* NbPdS2 [P-6m2]: PBEsol elastic constant C13 81.99 GPa, elastic constant C33 468.9 GPa, elastic constant C44 25.03 GPa, Drude plasma energy (mean over directions) 3.325 eV, Drude plasma energy (in the basal plane) 3.517 eV, Drude plasma energy (along c) 2.903 eV